## clean C54-TiSi2(001), dichlorobis(cyclopentadienyl)hafnium adsorbed, 1.57 nm² surface unit cell, gas-phase pressure of 10 Pa
transition-state theory on rev-vdW-DF2//r2SCAN+rVV10 results
remark: not checked against measurements; the adsorbed molecule has a nearly broken bond; the slab has a lower form
log10 of the equilibrium fractional coverage by the intact molecule at 250 °C, ignoring reactions: 0.0

## amorphous Si3N4 with 4.3 NH2 and 4.3 NH per nm², tricarbonyl(trimethylenemethane)ruthenium adsorbed on a full inhibitor layer of benzoic acid (bound by PhCOOH + NH2* → C7H5O2* + NH3; 4.3 per nm²), less one molecule per cell,, 1.16 nm² cell, gas at 10 Pa
transition-state theory on r2SCAN+rVV10 results
remark: not checked against measurements; one patch of a glass that a learned potential made; the slab has a lower form; with estimated vibrations
log10 of the equilibrium fractional coverage by the intact molecule at 250 °C, ignoring reactions: -8.9

## amorphous Al2O3 surface with an OH density of 7.2 nm⁻², HfCl4 adsorbed on a full inhibitor layer of bis(dimethylamino)dimethylsilane (bound by SiMe2(NMe2)2 + H* → SiC4H12N* + C2H7N; 1.8 per nm²), less one molecule per cell,, 1.11 nm² surface unit cell, gas-phase pressure of 10 Pa
transition-state theory on rev-vdW-DF2//r2SCAN+rVV10 results
remark: not checked against measurements; one patch of a glass that a learned potential made; the slab has a lower form; with estimated vibrations
log10 of the equilibrium fractional coverage by the intact molecule at 250 °C, ignoring reactions: 0.0

## SiOCH, modeled as methylated amorphous SiO2 with 2.8 Si-CH3 and 1.4 OH per nm², (1-ethyl-1,4-cyclohexadiene)(ethylbenzene)ruthenium adsorbed on a full inhibitor layer of acetic acid (bound by AcOH + OH* → C2H3O2* + H2O; 0.7 per nm²), 1.45 nm² surface unit cell, gas-phase pressure of 10 Pa
transition-state theory on optB88-vdW//r2SCAN+rVV10 results
remark: not checked against measurements; crowded by its periodic images; one patch of a glass that a learned potential made; the slab may have a lower form; with estimated vibrations
log10 of the equilibrium fractional coverage by the intact molecule at 250 °C, ignoring reactions: -5.6

## bare W(110) surface, bis(diethylamino)silane adsorbed on a full inhibitor layer of butanethiol (bound by BuSH → C4H9* + S* + ½ H2; 2.7 per nm²), less one molecule per cell,, 1.48 nm² surface unit cell, gas-phase pressure of 10 Pa
transition-state theory on r2SCAN+rVV10 results
remark: not checked against measurements; with estimated vibrations
log10 of the equilibrium fractional coverage by the intact molecule at 250 °C, ignoring reactions: 0.0

## bare Cu(111) surface, tetraisopropoxohafnium adsorbed on a full inhibitor layer of butanethiol (bound by BuSH → C4H9S* + ½ H2; 6.1 per nm²), 1.48 nm² surface unit cell, gas-phase pressure of 10 Pa
transition-state theory on r2SCAN+rVV10 results
remark: not checked against measurements; with estimated vibrations
log10 of the equilibrium fractional coverage by the intact molecule at 250 °C, ignoring reactions: -10.3

## amorphous HfO2 surface with an OH density of 6.7 nm⁻², tetrakis(tert-butoxo)hafnium adsorbed on a full inhibitor layer of (dimethylamino)trimethylsilane (bound by SiMe3(NMe2) + H* → SiC3H9* + C2H7N; 2.5 per nm²), 1.19 nm² surface unit cell, gas-phase pressure of 10 Pa
transition-state theory on ωB97M-V//r2SCAN+rVV10 results
remark: not checked against measurements; crowded by its periodic images; one patch of a glass that a learned potential made; with estimated vibrations
log10 of the equilibrium fractional coverage by the intact molecule at 250 °C, ignoring reactions: -6.9

## bare Mo(110), MoCl5 adsorbed on a full inhibitor layer of 1-hexyne (bound by BuCCH → C6H9* + ½ H2; 5.9 per nm²), 1.54 nm² cell, gas at 10 Pa
transition-state theory on rev-vdW-DF2//r2SCAN+rVV10 results
remark: not checked against measurements; the adsorbed precursor is ionized, so this holds only at about one per cell; with estimated vibrations
log10 of the equilibrium fractional coverage by the intact molecule at 400 °C, ignoring reactions: -7.0

## Si(100)-(2×1), with one H on each dimer atom, HfI4 adsorbed, 1.18 nm² cell, gas at 10 Pa
transition-state theory on HSE06-D3(BJ)//r2SCAN+rVV10 results
remark: not checked against measurements
log10 of the equilibrium fractional coverage by the intact molecule at 250 °C, ignoring reactions: -6.5

## bare TiN(100), bis(ethylcyclopentadienyl)ruthenium adsorbed on a full inhibitor layer of hexanethiol (bound by HexSH → C6H13S* + ½ H2; 5.6 per nm²), less one molecule per cell,, 1.78 nm² cell, gas at 10 Pa
transition-state theory on optB88-vdW//r2SCAN+rVV10 results
remark: not checked against measurements; with estimated vibrations
log10 of the equilibrium fractional coverage by the intact molecule at 250 °C, ignoring reactions: -6.6

## disordered RuO2 on Ru(0001) with an OH density of 3.8 nm⁻² (ruthenium native-oxide model), aniline adsorbed, 1.57 nm² surface unit cell, gas-phase pressure of 10 Pa
transition-state theory on rev-vdW-DF2//r2SCAN+rVV10 results
remark: not checked against measurements; its electronic state is in doubt; one patch of a glass that a learned potential made
log10 of the equilibrium fractional coverage by the intact molecule at 250 °C, ignoring reactions: -0.7

## bare Ru(0001), (cyclopentadienyl)tris(dimethylamido)hafnium adsorbed on a full inhibitor layer of ethanethiol (bound by EtSH → C2H5S* + ½ H2; 6.3 per nm²), less one molecule per cell,, 1.57 nm² cell, gas at 10 Pa
transition-state theory on r2SCAN+rVV10 results
remark: not checked against measurements; with estimated vibrations
log10 of the equilibrium fractional coverage by the intact molecule at 250 °C, ignoring reactions: -8.6

## amorphous MoO3 with 4.1 OH/nm² (model of the native oxide on Mo), MoO2Cl2 adsorbed on a full inhibitor layer of 3-hexyne (bound by hexyne + H* → C6H11*; 2.7 per nm²), less one molecule per cell,, 1.46 nm² surface unit cell, gas-phase pressure of 10 Pa
transition-state theory on rev-vdW-DF2//r2SCAN+rVV10 results
remark: not checked against measurements; one patch of a glass that a learned potential made; with estimated vibrations
log10 of the equilibrium fractional coverage by the intact molecule at 400 °C, ignoring reactions: -10.0

## amorphous Si2N2O with 1.7 NH2, 3.4 OH and 3.4 NH per nm², MoO2Cl2 adsorbed on a full inhibitor layer of (dimethylamino)trimethylsilane (bound by SiMe3(NMe2) + H* → SiC3H9* + C2H7N; 2.5 per nm²), less one molecule per cell,, 1.18 nm² cell, gas at 10 Pa
transition-state theory on optB88-vdW//r2SCAN+rVV10 results
remark: not checked against measurements; one patch of a glass that a learned potential made; the slab has a lower form; with estimated vibrations
log10 of the equilibrium fractional coverage by the intact molecule at 400 °C, ignoring reactions: -6.4